Computed values

According to DFT (r2SCAN), Ba2Zn3Al5 in P-4m2, No. 115 has an interband ε2 at 3 eV of 17 and an interband ε2 at 5 eV of 4.4.
At the DFT (r2SCAN) level, Sc8GeSe4S3 in R-3m shows an interband ε2 at 0.5 eV of 32, an interband ε2 at 0.75 eV of 8.6, an interband ε2 at 1 eV of 14, an interband ε2 at 1.25 eV of 13, an interband ε2 at 1.5 eV of 7.4 and an interband ε2 at 2 eV of 5.8.
According to DFT (r2SCAN), TiCuSn2 in P4/nmm, No. 129 has an interband ε2 at 3 eV of 21 and an interband ε2 at 5 eV of 11.
At the DFT (r2SCAN) level, CaCuZn2 in Cmcm, No. 63 shows an interband ε2 at 0.5 eV of 70, an interband ε2 at 0.75 eV of 48, an interband ε2 at 1 eV of 34, an interband ε2 at 1.25 eV of 24, an interband ε2 at 1.5 eV of 20 and an interband ε2 at 2 eV of 10.
According to DFT (r2SCAN), Y2Ru3Zn in R-3m, No. 166 has an interband ε2 at 0.5 eV of 66, an interband ε2 at 0.75 eV of 55, an interband ε2 at 1 eV of 48, an interband ε2 at 1.25 eV of 46, an interband ε2 at 1.5 eV of 37 and an interband ε2 at 2 eV of 22.
According to DFT (r2SCAN), ZrTi4Ni in P4/mmm, No. 123 has an interband ε2 at 3 eV of 16 and an interband ε2 at 5 eV of 7.6.
According to DFT (r2SCAN), Ca2Rh4PtSb3 in P-4m2, No. 115 has an interband ε2 at 3 eV of 8.6 and an interband ε2 at 5 eV of 6.5.
At the DFT (r2SCAN) level, Sc4Sb2TeSe in P2/m, No. 10 shows an interband ε2 at 0.5 eV of 6.3, an interband ε2 at 0.75 eV of 4.0, an interband ε2 at 1 eV of 5.0, an interband ε2 at 1.25 eV of 6.6, an interband ε2 at 1.5 eV of 8.0 and an interband ε2 at 2 eV of 8.5.
According to r2SCAN+rVV10, PtPSe4 in C2/m has an interband ε2 at 3 eV of 18 and an interband ε2 at 5 eV of 9.6.
At the DFT (r2SCAN) level, Y2CuSi3 in Fmmm, No. 69 shows an interband ε2 at 3 eV of 13 and an interband ε2 at 5 eV of 9.5.
According to DFT (r2SCAN), Sc4Ru2ZnGa in R-3m, No. 166 has an interband ε2 at 0.5 eV of 36, an interband ε2 at 0.75 eV of 55, an interband ε2 at 1 eV of 27, an interband ε2 at 1.25 eV of 18, an interband ε2 at 1.5 eV of 13 and an interband ε2 at 2 eV of 13.
According to DFT (r2SCAN), Mg4IrPt3 in P4/mmm, No. 123 has an interband ε2 at 3 eV of 8.3 and an interband ε2 at 5 eV of 5.1.